r2SCAN meta-GGA predicts that WNbO4 [Pmmm] (on the lattice of WIrO4) (remark: doubtful: the average over energy may be far from the value at the Fermi level itself, and can even change the other way) has a density of electronic states g(E) within roughly 0.4 eV on either side of the Fermi level of 0.613 states/eV per atom.